Computed values

formula	space group	system	functional	result
ordered Ge1.5Si1.5N4	C2	+2.25% biaxial strain in (010), no Poisson relaxation	MACE-MPA-0 (machine-learned potential)	energy relative to the unstrained cell 15.15 meV/atom; mean in-plane stress, positive in tension 9.505 GPa
CrFeB8	P2/m	+2.4% biaxial strain in the (001) plane, other dimensions held	MACE-MPA-0 (machine-learned potential)	energy relative to the unstrained cell 14.72 meV/atom; mean in-plane stress, positive in tension 12.74 GPa
tetrataenite (NiFe)	-	under biaxial strain of +0.5% in the (001) plane	EAM (force field)	energy relative to the unstrained cell 0.201 meV/atom; mean in-plane stress, positive in tension 0.549 GPa
beta-quartz SiO2	-	+1.6% biaxial strain in (11-20), no Poisson relaxation	MACE-MPA-0 (machine-learned potential)	energy relative to the unstrained cell 7.036 meV/atom; mean in-plane stress, positive in tension 4.908 GPa
Li4SrSe2I2	P4/mmm	applied [001]–[100] shear of +3%	DFT-PBEsol	energy relative to the unstrained cell 0.576 meV/atom; shear stress 0.224 GPa
ordered Sn0.3125Ge0.3125Si0.375	Cm	under biaxial strain of +0.75% in the (001) plane	PET-OMat-S (machine-learned potential)	energy relative to the unstrained cell 0.991 meV/atom; mean in-plane stress, positive in tension 0.799 GPa
CdZn3S2Te2	Cmm2	uniaxial ε_[001] = +1.5%, ε⊥ = 0	Stillinger-Weber (force field)	energy relative to the unstrained cell 1.720 meV/atom; uniaxial stress, positive in tension 1.432 GPa
Bi5Sb3Se12	Pm	applied [100]–[010] shear of +5.4%	PBE+D3(BJ)	energy relative to the unstrained cell 6.688 meV/atom; shear stress 1.449 GPa